Calculated properties

According to PBE+D3(BJ), NbMoSe3Te in P3m1 has a heat of formation of -0.67 eV/atom.

At the PET-OMAD-S (machine-learned potential) level, GaAlNSb in R3m (remark: doubtful: it includes the strain energy of another functional's geometry) shows a heat of formation of -0.12 eV/atom.

According to SCAN, TaNbN2 in P4/mmm (remark: doubtful: it includes the strain energy of another functional's geometry) has a heat of formation of -1.01 eV/atom.

In experiments on Cu3Se2 (P-421m), the formation enthalpy is -96.8 kJ/mol (298.15 K, mean of direct synthesis calorimetry and electrochemical cell results). At the PET-MAD-S 1.6 (machine-learned potential) level, umangite (Cu3Se2) shows a heat of formation of -0.19 eV/atom.